Calculated properties

HfCaNa2Te4 (space group P2/m) (-2.4% (001) biaxial strain, out-of-plane dimension fixed) was studied in optB88-vdW (remark: doubtful: the gap is so narrow that the bands may be crossed or inverted), where its computed electronic band gap equals 0.09 eV.
4H-germanium (under uniaxial strain of -2.4% in the [11-20] direction, other dimensions fixed) was studied in r2SCAN0, where its computed electronic band gap equals 1.37 eV.
Zn2Cd2SSe3 (space group P3m1) was studied in hybrid DFT (HSE06), where its computed electronic band gap equals 1.85 eV.
Within HSE12+SOC, Al3PdIr2 (space group P4/mmm) is found to have a computed electronic band gap of 0.00 eV.
AlCuAgTe3 (space group P1) (lattice parameters set to AgMnAlTe3 values) was studied in hybrid DFT (HSE06), where its computed electronic band gap equals 0.00 eV.
Within HSE12s, Pb5SeTe4 (space group R-3m) is found to have a computed electronic band gap of 1.02 eV.
Within DFT-PBEsol, Cs3Rb2CuSb2 (space group R-3m) (+4.5% shear strain between [0001] and [11-20]) is found to have a computed electronic band gap of 0.99 eV.
Within r2SCAN+rVV10, In2Ni (space group Fm-3m) (+2% (001) biaxial strain) is found to have a computed electronic band gap of 0.00 eV.